First-principles data

When Nb2MoO6 (space group Pbcn) is calculated with r2SCAN, the density is 6.11 g/cm³ and the energy above competing phases is 23 meV/atom.
When PdFeBi$_2$O$_6$ (space group P2$_1$/c) is calculated with r2SCAN+U+rVV10, the density is 9.16 g/cm³, the energy above competing phases is 74 meV/atom and the states at Fermi level is 0.15 per eV per atom.
When Ga$_3$CsTe$_8$Cl$_{12}$ (space group Pm) is calculated with r2SCAN+rVV10, the density is 3.57 g/cm³, the energy above competing phases is 30 meV/atom and the cohesive energy is 2.89 eV/atom.
When AlMn$_2$WC (space group P4/mmm) is calculated with r2SCAN, the density is 8.54 g/cm³, the cohesive energy is 5.23 eV/atom and the states at Fermi level is 0.342 per eV per atom.
When NiCo$_2$B (space group Pnma) is calculated with r2SCAN, the density is 8.40 g/cm³, the energy above competing phases is 41 meV/atom, the cohesive energy is 5.21 eV/atom and the states at Fermi level is 0.81 per eV per atom.
We ran r2SCAN+U on Fe$_{10}$Ni$_7$O$_{24}$ (space group C2/m) and found that its density is 5.26 g/cm³, its energy above competing phases is 52 meV/atom and its states at Fermi level is 0.20 per eV per atom.
When TaFe2 (space group P63/mmc) is calculated with r2SCAN, the density is 12.00 g/cm³, the energy above competing phases is -9 meV/atom, the cohesive energy is 5.85 eV/atom and the states at Fermi level is 0.84 per eV per atom.
We ran r2SCAN+rVV10 on Cu$_3$TiP$_2$ (space group P2$_1$/m) and found that its density is 6.28 g/cm³, its energy above competing phases is 93 meV/atom, its cohesive energy is 4.48 eV/atom and its states at Fermi level is 0.38 per eV per atom.
When Pd$_2$NpSb (space group Fm$\bar{3}$m) is calculated with r2SCAN+rVV10, the density is 11.91 g/cm³, the energy above competing phases is 97 meV/atom, the cohesive energy is 4.83 eV/atom and the states at Fermi level is 0.40 per eV per atom.
When Ti6V9Al (space group Pm-3m) is calculated with r2SCAN, the density is 5.09 g/cm³, the energy above competing phases is 9 meV/atom, the cohesive energy is 4.74 eV/atom and the states at Fermi level is 0.48 per eV per atom.
When Al$_{17}$ZnFe$_9$ (space group I4mm) is calculated with r2SCAN, the density is 4.98 g/cm³, the energy above competing phases is 28 meV/atom, the cohesive energy is 4.09 eV/atom and the states at Fermi level is 0.25 per eV per atom.
We ran r2SCAN+U on GaAlV4O8 (space group I-4m2) and found that its density is 4.94 g/cm³ and its energy above competing phases is -4 meV/atom.
We ran r2SCAN+rVV10 on KAu2As (space group I-42d) and found that its density is 6.81 g/cm³, its energy above competing phases is 120 meV/atom and its cohesive energy is 3.15 eV/atom.
When Y$_2$Ge$_3$N$_4$ (space group P$\bar{3}$m1) is calculated with r2SCAN, the density is 5.84 g/cm³, the energy above competing phases is 503 meV/atom and the cohesive energy is 4.77 eV/atom.
We ran r2SCAN+U+rVV10 on CoWO4(CO2) (space group #7) and found that its density is 5.47 g/cm³.
We ran r2SCAN on IrFe$_3$Ti$_2$Si$_2$ (space group I$\bar{4}$2d) and found that its density is 8.80 g/cm³ and its cohesive energy is 5.57 eV/atom.
When ordered AlGe$_{0.5}$Si$_{0.5}$Te$_3$ (space group P$\bar{1}$) is calculated with r2SCAN+rVV10, the density is 5.23 g/cm³, the energy above competing phases is -3 meV/atom and the cohesive energy is 3.45 eV/atom.
We ran r2SCAN on AgRhTe2 (space group R3m) and found that its density is 7.69 g/cm³, its energy above competing phases is 92 meV/atom, its cohesive energy is 3.47 eV/atom and its states at Fermi level is 0.11 per eV per atom.
When Pt3Zn5Sn2 (space group P-3m1) is calculated with r2SCAN, the density is 11.11 g/cm³, the energy above competing phases is 22 meV/atom, the cohesive energy is 3.55 eV/atom and the states at Fermi level is 0.27 per eV per atom.
We ran r2SCAN+rVV10 on AsF$_6$B (space group P2$_1$/c) and found that its density is 3.02 g/cm³, its energy above competing phases is -2 meV/atom and its cohesive energy is 4.49 eV/atom.
We ran r2SCAN+U on VRu$_2$O$_5$ (space group P1) and found that its density is 6.54 g/cm³ and its energy above competing phases is 83 meV/atom.
When PdFe$_2$Sb$_6$ (space group Pnnm) is calculated with r2SCAN+rVV10, the density is 8.26 g/cm³, the energy above competing phases is 37 meV/atom, the cohesive energy is 3.55 eV/atom and the states at Fermi level is 0.15 per eV per atom.
When VMgLiO$_4$ (space group Cmcm) is calculated with r2SCAN+rVV10, the density is 3.27 g/cm³, the energy above competing phases is -5 meV/atom and the cohesive energy is 5.59 eV/atom.
When MnFeF5 (space group Pmma) is calculated with r2SCAN+U, the density is 3.67 g/cm³.
When Ni$_2$NbTi (space group P4/mmm) is calculated with r2SCAN, the density is 7.80 g/cm³, the energy above competing phases is 90 meV/atom, the cohesive energy is 5.35 eV/atom and the states at Fermi level is 0.81 per eV per atom.
When Ni2SnO5 (space group P-1) is calculated with r2SCAN+U+rVV10, the density is 6.25 g/cm³, the energy above competing phases is 84 meV/atom and the states at Fermi level is 0.16 per eV per atom.
When Au$_6$CaSr$_8$O$_{12}$ (space group P$\bar{4}$2$_1$c) is calculated with r2SCAN, the density is 6.94 g/cm³ and the cohesive energy is 4.69 eV/atom.
We ran r2SCAN on In$_2$N (space group P$\bar{3}$m1) and found that its density is 7.00 g/cm³, its cohesive energy is 2.85 eV/atom and its states at Fermi level is 0.429 per eV per atom.
We ran r2SCAN+rVV10 on Sc4Ru2CdZn (space group P4/mmm) and found that its density is 6.47 g/cm³, its energy above competing phases is 26 meV/atom, its cohesive energy is 4.68 eV/atom and its states at Fermi level is 0.56 per eV per atom.
We ran r2SCAN on BiSr$_4$O$_7$ (space group P2$_1$) and found that its density is 5.75 g/cm³, its energy above competing phases is 52 meV/atom and its cohesive energy is 4.78 eV/atom.
We ran r2SCAN on CuPt$_2$Ge (space group I4/mmm) and found that its density is 15.40 g/cm³, its cohesive energy is 5.04 eV/atom and its states at Fermi level is 0.341 per eV per atom.
When TiPdS$_2$ (space group P4/mmm) is calculated with r2SCAN+rVV10, the density is 5.35 g/cm³, the energy above competing phases is 317 meV/atom, the cohesive energy is 4.74 eV/atom and the states at Fermi level is 0.58 per eV per atom.